Simulation summary

GW (G₀W₀@PBE) run on lead titanate [P4mm], (001)-plane biaxial strain: +2.4% finished: calculated electronic band gap = 3.02 eV